First-principles data

Compound, Symmetry, Case, Method, Remark, Result
AgCu2Al3(110) surface, P2/m, 4.8-Å-thick slab, EAM (force field), -, surface formation energy 1.28 J m-2
wurtzite BeO, P63mc, "(11-20) surface, 10.8 Å film", MACE-MPA-0 (machine-learned potential), -, surface formation energy 1.49 J m-2
LiH2OBr, Cmcm, "neutral O interstitial, 40-atom cell, from the pure elements", PBEsol, -, formation energy 0.55 eV
tetragonal yttrium oxychloride(100) surface, P4/nmm, 7.8-Å-thick slab, PBE0@PBE, -, calculated bandgap 6.59 eV
BaMn2Sb2(101) surface, I4/mmm, 4.2-Å-thick slab, PBEsol, not the ground state, spin polarization ratio near the Fermi energy -30.15 %; max. atomic spin moment ms 3.257 μ_B
W, Im-3m, "(111) surface, 12.9 Å film", LDA (VWN), -, electronic density of states near the Fermi level (within about 0.2 eV) 0.646 states/eV per atom
InAlO3, R3c, "neutral O-site vacancy, 40 atoms/cell", r2SCAN, -, average outward displacement of the defect's nearest neighbors -0.027 Å; largest displacement magnitude among host-lattice atoms 0.408 Å
BeGePAs, R3m, "S-on-As substitution, 25% S-doped", PBE+D3, -, electronic density of states near the Fermi level (within about 0.4 eV) 0.147 states/eV per atom